Computed values

According to PBE0-D3(BJ)//ωB97X-D3(BJ), the gas-phase dissociative electron attachment e⁻ + GeCl3(NEtMe) → GeCl2(NEtMe) + Cl⁻ (remark: not checked against measurements) has a 0 K thermochemical limit for the reaction of 0.17 eV.
According to CCSD(T)//ωB97X-D3(BJ), the gas-phase dissociative ionization e⁻ + MoCpCl → MoCp⁺ + Cl + 2 e⁻ (remark: not checked against measurements) has a 0 K thermochemical limit for the reaction of 11.17 eV.
At the ωB97M-V//ωB97X-D3(BJ) level, the reaction HfCl3(O2CH)(g) + e⁻ → HfCl2(O2CH)⁺(g) + Cl⁻(g) + e⁻ (remark: not checked against measurements) shows a 0 K thermochemical limit for the reaction of 8.25 eV.
At the CCSD(T)//ωB97X-D3(BJ) level, the gas-phase dissociative electron attachment e⁻ + RuO(OH) → RuO⁻ + OH (remark: not checked against measurements; some of this molecule's thresholds have a large triples correction; a ground state's spin is unsure) shows a 0 K thermochemical limit for the reaction of 2.52 eV.
According to B2GP-PLYP-D3(BJ)//ωB97X-D3(BJ), the gas-phase ion-pair formation e⁻ + HfCl(OMe)3 → HfCl(OMe)2⁺ + OCH3⁻ + e⁻ (remark: not checked against measurements) has a 0 K thermochemical limit for the reaction of 10.20 eV.
At the ωB97M-V//ωB97X-D3(BJ) level, the gas-phase ion-pair formation e⁻ + acac → CH3C(O)CHCO⁻ + CH3⁺ + e⁻ (parent molecule: the neutral radical of the acetylacetonato ligand) (remark: not checked against measurements) shows a 0 K thermochemical limit for the reaction of 10.28 eV.
At the ωB97M-V//ωB97X-D3(BJ) level, the gas-phase dissociative ionization e⁻ + ZrCl4(OMe2) → ZrCl3(OMe2) + Cl⁺ + 2 e⁻ (remark: not checked against measurements) shows a 0 K thermochemical limit for the reaction of 17.66 eV.
At the CCSD(T)//ωB97X-D3(BJ) level, the gas-phase dissociative electron attachment e⁻ + ZnH(SiMe3) → Zn(SiMe3) + H⁻ (remark: not checked against measurements) shows a 0 K thermochemical limit for the reaction of 2.49 eV.
According to r2SCAN-D4//ωB97X-D3(BJ), the gas-phase dissociative ionization e⁻ + MgCpBr → MgCp + Br⁺ + 2 e⁻ (remark: not checked against measurements) has a 0 K thermochemical limit for the reaction of 16.07 eV.
According to B2GP-PLYP-D3(BJ)//ωB97X-D3(BJ), the gas-phase dissociative ionization e⁻ + SbF2Cl → SbFCl⁺ + F + 2 e⁻ (remark: not checked against measurements) has a 0 K thermochemical limit for the reaction of 13.19 eV.
At the PBE0-D3(BJ)//ωB97X-D3(BJ) level, the reaction ZnCl2(PH3)(g) + e⁻ → ZnCl2(g) + PH3⁺(g) + 2e⁻ (remark: not checked against measurements) shows a 0 K thermochemical limit for the reaction of 10.18 eV.
According to r2SCAN-D4//ωB97X-D3(BJ), the gas-phase dissociative ionization e⁻ + AlEtCl2 → AlEtCl + Cl⁺ + 2 e⁻ (remark: not checked against measurements) has a 0 K thermochemical limit for the reaction of 18.04 eV.
At the PBE0-D3(BJ)//ωB97X-D3(BJ) level, the gas-phase ion-pair formation e⁻ + GeH2(NMe2) → GeH(NMe2)⁺ + H⁻ + e⁻ (remark: not checked against measurements) shows a 0 K thermochemical limit for the reaction of 9.35 eV.
At the r2SCAN-D4//ωB97X-D3(BJ) level, the gas-phase dissociative ionization e⁻ + ZrCpBr → ZrCp + Br⁺ + 2 e⁻ (remark: not checked against measurements; a ground state's spin is unsure) shows a 0 K thermochemical limit for the reaction of 16.74 eV.
At the CCSD(T)//ωB97X-D3(BJ) level, gas-phase negative ion formation via e⁻ + HNC → CN⁻ + H (parent molecule: hydrogen isocyanide) (remark: not checked against measurements) shows a 0 K thermochemical limit for the reaction of 0.90 eV.
At the PBE0-D3(BJ)//ωB97X-D3(BJ) level, the gas-phase dissociative ionization e⁻ + Ir(OMe) → Ir + OCH3⁺ (rearranged) + 2 e⁻ (remark: not checked against measurements) shows a 0 K thermochemical limit for the reaction of 10.03 eV.
At the r2SCAN-D4//ωB97X-D3(BJ) level, the gas-phase dissociative electron attachment e⁻ + SiCpF2 → SiCpF + F⁻ (remark: not checked against measurements) shows a 0 K thermochemical limit for the reaction of 1.23 eV.
At the ωB97M-V//ωB97X-D3(BJ) level, the gas-phase dissociative ionization e⁻ + ZnMe(OSiMe3) → ZnMe⁺ + OSiMe3 + 2 e⁻ (remark: not checked against measurements) shows a 0 K thermochemical limit for the reaction of 11.85 eV.
At the r2SCAN-D4//ωB97X-D3(BJ) level, dissociative electron capture by gaseous WCl2(OH) to form the WCl2⁻ anion and neutral OH (remark: not checked against measurements; a ground state's spin is unsure) shows a 0 K thermochemical limit for the reaction of 3.20 eV.
According to PBE0-D3(BJ)//ωB97X-D3(BJ), the gas-phase ion-pair formation e⁻ + Ir(allyl)(CO)3 → Ir(allyl)(CO)2⁻ + CO⁺ + e⁻ (remark: not checked against measurements) has a 0 K thermochemical limit for the reaction of 14.24 eV.
According to ωB97M-V//ωB97X-D3(BJ), the gas-phase dissociative ionization e⁻ + TaF4(NHMe) → TaF3(NHMe)⁺ + F + 2 e⁻ (remark: not checked against measurements) has a 0 K thermochemical limit for the reaction of 12.77 eV.
At the PBE0-D3(BJ)//ωB97X-D3(BJ) level, F⁺ fragment ion production via e⁻ + BiF3 → BiF2 + F⁺ + 2e⁻ in the gas phase (remark: not checked against measurements) shows a 0 K thermochemical limit for the reaction of 21.73 eV.
According to ωB97M-V//ωB97X-D3(BJ), the gas-phase dissociative ionization e⁻ + Ir(Me-amd)(C2H4)2 → Ir(Me-amd)(C2H4) + C2H4⁺ + 2 e⁻ (Me-amd: N,N'-dimethylacetamidinato) (remark: not checked against measurements) has a 0 K thermochemical limit for the reaction of 12.28 eV.
At the r2SCAN-D4//ωB97X-D3(BJ) level, the gas-phase dissociative electron attachment e⁻ + InH2(NEtMe) → InH(NEtMe)⁻ + H (remark: not checked against measurements) shows a 0 K thermochemical limit for the reaction of 1.32 eV.